Calculated properties

formula & case & functional & remark & result \\
\hline
two-atom system of uncharged Y and I in free space & lowest state identified, spin-unrestricted SCF & scalar-relativistic r²SCAN & - & total spin squared ⟨S²⟩ at an interatomic distance of 1.4 Å 2.52; total spin squared ⟨S²⟩ at an interatomic distance of 1.5 Å 6.01; total spin squared ⟨S²⟩ at an interatomic distance of 1.6 Å 2.01; total spin squared ⟨S²⟩ at an interatomic distance of 1.8 Å 0.00; total spin squared ⟨S²⟩ at an interatomic distance of 2 Å 0.00; total spin squared ⟨S²⟩ at an interatomic distance of 2.2 Å 0.00 \\
two-atom system of uncharged Be and I in free space & lowest state identified, spin-unrestricted SCF & scalar-relativistic r²SCAN & the basis may hold a barely bound electron too tightly & total spin squared ⟨S²⟩ at an interatomic distance of 0.3 Å 0.75 \\
two-atom system of uncharged Fe and Te in free space & lowest state identified, spin-unrestricted SCF & scalar-relativistic r²SCAN & - & total spin squared ⟨S²⟩ at an interatomic distance of 2.2 Å 6.06 \\
two-atom system of uncharged Ge and Pt in free space & lowest state identified, spin-unrestricted SCF & scalar-relativistic r²SCAN & - & total spin squared ⟨S²⟩ at an interatomic distance of 0.8 Å 2.01; total spin squared ⟨S²⟩ at an interatomic distance of 0.9 Å 2.01; total spin squared ⟨S²⟩ at an interatomic distance of 1 Å 2.01; total spin squared ⟨S²⟩ at an interatomic distance of 1.1 Å 2.01; total spin squared ⟨S²⟩ at an interatomic distance of 1.2 Å 0.00; total spin squared ⟨S²⟩ at an interatomic distance of 1.3 Å 0.00 \\